Calculated properties

formula, case, theory, remark, ¹⁷O C_Q [MHz]
amorphous InGaZnO4 of low density (5.53 g/cm³), "O atom (bonded to 2 Ga and 2 Zn at 1.86 to 2.24 Å), defect-free, quenched sample 6", r2SCAN with semicore states, such values missed their lab check; a learned potential made the glass, -2.11